First-principles data

* GaAl4As4Sb (C2): r2SCAN direction-averaged hole mass mh (harmonic mean) 0.247 m_e
* B2 YIn (Pm-3m): HSE06 density of states within about 0.4 eV of the Fermi energy 0.442 states/eV per atom
* ZrVSb (I4/mmm), (100)-oriented surface, 8.0-Å-thick slab: r2SCAN density of states within about 0.2 eV of the Fermi energy 0.668 states/eV per atom
* Nb2RuSi2 (P4/mbm): PBEsol Voigt–Reuss–Hill shear modulus 125.4 GPa, E_VRH 315.9 GPa, elastic tensor component C11 395.4 GPa, elastic tensor component C12 160.2 GPa, elastic tensor component C13 141.5 GPa, elastic tensor component C33 312.0 GPa
* Ca5Bi3O (Fmmm), W-on-Bi substitution (9-fold site), substitution level 1/12: HSE12s density of states within about 0.4 eV of the Fermi energy 0.249 states/eV per atom
* AgMnSe2 (R3m), (11-20)-oriented surface, 7.3-Å-thick slab: HSE06 (remark: not the ground state) CBM depth below vacuum 5.22 eV
* CaTaPd6 (P4/mmm), neutral Ta vacancy, 32-atom cell, μi = μi(pure element): PBEsol (remark: doubtful) formation energy 4.20 eV
* MoRuAl (I4mm), (110)-oriented surface, 4.2-Å-thick slab: LDA density of states within about 0.2 eV of the Fermi energy 0.860 states/eV per atom
* Sb6Se2Te7 (P1), Bi-on-Sb substitution (site 6 of 6), substitution level 1/12: HSE06+D3(BJ) substitutional energy -0.32 eV
* Bi2Sb4Se3Te6 (Cm), 2D form, layer number N = 1: HSE06+D3(BJ) calculated bandgap 1.08 eV
* Ba2CdAsBi (Cmc2_1): PET-MAD-S 1.6+D3(BJ) (machine-learned potential) atomic volume 35.4 Å³ per atom
* HfZrMo (I4mm), (100)-oriented surface, 8.4-Å-thick slab: SG4 density of states within about 0.2 eV of the Fermi energy 1.362 states/eV per atom